Calculated properties

α-cristobalite SiO2(101) with 4.9 single silanols per nm², etch step (*O)2GeF2 + HCl(g) → (*O)GeClF2 + *OH (HCl breaking the Ge-O back bond; once the site has reacted with 1 HF; Ge in place of the reacting Si atom), 1.63 nm² cell by r²SCAN+rVV10 (remark: charges from the smooth valence density) => total Bader charge of the gas-derived atoms in the adsorbed product state 0.21 e